When monoclinic ordered Ge₀.₅Si₁.₅C₃ (#8) ((010)-plane biaxial strain: -1.2%) is calculated with CHGNet 0.3.0 (machine-learned potential) (remark: doubtful: it relaxed to a cell whose proportions differ from the given one's by over 8%), the volume is 9.5 Å³/atom.
When orthorhombic Sn₄ZnCdO₁₀ (#38) ((010)-plane biaxial strain: +2%) is calculated with r²SCAN, the lattice constant a is 10.75 Å, the lattice constant b is 3.862 Å, the lattice constant c is 10.74 Å, the density is 6.050 g/cm³, the mean distance to the nearest neighbour is 2.041 Å and the shortest distance from Cd to its first shell of neighbours is 2.174 Å.
We ran PBEsol on orthorhombic BaF₂ (#62) (using the PbF₂ cell parameters) and found that its mean electron mass is 0.69 m_e.
We ran PET-OMat-S (machine-learned potential) on TaNbNi2Al4 (Cm) (+2.25% biaxial strain in the (001) plane) and found that its volume is 15.0 Å³/atom.